1. C14H8ClCuN4 (space group P2/c, no. 13): r2SCAN+rVV10 abs(CQ) for Cl 13.4 MHz, frequency of the uppermost Cl NQR line 7.63 MHz
2. BaMg5In7 (space group Imm2): r2SCAN electronic density of states at the Fermi level N(EF) 0.36 per eV per atom
3. BaFe2AsN2 (space group P2_1/m, no. 11): HSE06 calculated VBM–CBM gap 0.00 eV
4. PrMgNi4 (space group F-43m): r2SCAN absorption cross section per particle volume (C_abs/V) for a small sphere immersed in water, 400 to 700 nm 19 μm²/μm³, absorption cross section per particle volume (C_abs/V) for a small sphere immersed in water, 700 to 1350 nm 4.3 μm²/μm³